Simulation summary

La₄As₂SSe₂ (No. 12) (+2% [010] uniaxial strain, lateral dimensions fixed) was studied in r2SCAN, where its calculated Eg equals 0.00 eV.
C4H10Br2AuN10 (P-1) was studied in BEEF-vdW (remark: doubtful: the cells may be in different spin or electronic states, so their differences needn't come from the stated change), where its calculated Eg equals 0.00 eV.
In₈Rh₄Pd₂SrBa (No. 10) was studied in PBEsol, where its mean atomic volume equals 21.7 Å³/atom.
Al₃Pt₂SrBa (No. 8) was studied in HSEsol, where its density of states within about 0.2 eV of the Fermi energy equals 0.369 states/eV per atom.
Within r2SCAN, CuRu₄Ta₃ (No. 47) (-1% strain applied along the [001] axis) is found to have a longest Ta–X distance (X = first-shell neighbor) of 3.250 Å and an average Poisson strain of 0.329 %.
Within rev-vdW-DF2, C₅N₄ (No. 161) (remark: doubtful) is found to have a conduction-band effective mass of 2.33 m_0.
Within r2SCAN, Sr₂ZnPBi (No. 11) is found to have a reciprocal of the direction-averaged inverse hole effective mass of 0.122 m_0.
Within r2SCAN+rVV10, SnSb₂Te₄ (No. 166) (+1.5% strain applied along the [11̄00] axis) is found to have an elastic strain energy of 1.268 meV per atom and a uniaxial tensile stress (negative in compression) of 0.839 GPa.
PbSn₄Se₅ (No. 87) (+1.2% strain applied along the [100] axis) was studied in SG4, where its elastic strain energy equals 1.066 meV per atom and its uniaxial tensile stress (negative in compression) equals 1.090 GPa.
CsGeI₂Br (No. 47) was studied in optB88-vdW, where its E_f equals -1.27 eV per atom.
Within rev-vdW-DF2, Zn₃La₂Mg (No. 123) (remark: doubtful: it includes the strain energy of another functional's geometry) is found to have an E_f of -0.23 eV per atom.
Within r2SCAN, SnGe₃Si₆ (No. 119) is found to have a calculated lowest direct bandgap of 0.487 eV.
Cd₈SeTe₇ (No. 25) was studied in PBEsol, where its reciprocal of the direction-averaged inverse hole effective mass equals 0.133 m_0, its shear modulus (VRH average) equals 14.24 GPa, its aggregate Young's modulus Y (VRH) equals 38.42 GPa, its νH equals 0.349 and its polycrystalline longitudinal sound velocity equals 3.248 km/s.
Mn₃BaO₄ (No. 65) was studied in r2SCAN, where its net magnetic moment μ equals 1.47 μB/atom.
Ga₅In₂PSb₆ (No. 160) was studied in r2SCAN, where its cell parameter a equals 4.358 Å, its length of lattice vector c equals 75.00 Å, its mass density equals 5.411 g/cm³, its average nearest-neighbor distance equals 2.630 Å, its min. Sb–1NN distance equals 2.649 Å and its longest Sb–X distance (X = first-shell neighbor) equals 2.821 Å.
Within HSE12s, In3GaPSb3 (Pm) (on the lattice of In3GaAsSb3) is found to have a calculated lowest direct bandgap of 0.157 eV.